First-principles data

## Zr$_5$Pb$_3$Sb [P6$_3$/mcm], Mg-for-Pb substitution, on 1 of 12 sublattice sites
LDA results
remark: doubtful: it includes the strain energy of another functional's geometry
substitutional energy: 1.6 eV

## Mo$_2$Ru$_3$Ni [P$\bar{6}$m2]
r²SCAN results
remark: doubtful; without LO-TO splitting
highest-frequency Γ mode without LO–TO splitting: 258 cm-1

## VCr$_5$ [Cmmm], (010) surface, 12.0 Å thin film
r²SCAN+rVV10 results
remark: doubtful: it includes the strain energy of another functional's geometry
surface energy: 3.8 J/m2

## ZrTaW2C4 [P21/m], (010) surface, 7.8 Å film
HSE12s results
theoretical band gap: 0.0 eV